formula; system; theory; remark; quadrupole coupling C_Q of ¹⁷O [MHz]
amorphous In-Zn mixed oxide with a molar In-to-Zn ratio of 1:3; "O atom (bonded to 2 In and 2 Zn; 2.63 Å from the defect) at an O vacancy (charge +2; the missing O was bonded to 1 In and 3 Zn; nearest metals Zn at 2.4 Å, In at 2.4 Å, Zn at 2.5 Å, Zn at 2.7 Å and Zn at 2.9 Å)"; HSE06 on r2SCAN geometries; "such values missed their lab check; a learned potential made the glass"; 4.99